HSE predicts that a defect pair of a Ga vacancy defect and a substitutional Te impurity at the As site (v_Ga–Te_As) in GaAs (charge 0, spin 1, about C3v symmetry, nucleus: Te with 3 Ga at 2.64 Å, part of the defect, 3.68 Å from the atom with the most spin) (remark: the ground state is unsure; probably depends on the cell's size; rough, as it's sensitive to the k-mesh; the isotropic part lacks core polarization; in a test radical the isotropic part was over 25% off the all-electron value) has a principal component of the ¹²⁵Te A tensor smallest in absolute value of 39.3 MHz, an intermediate-magnitude principal value of the ¹²⁵Te hyperfine tensor of 39.3 MHz and a largest-magnitude principal value of the ¹²⁵Te hyperfine tensor of 48.3 MHz.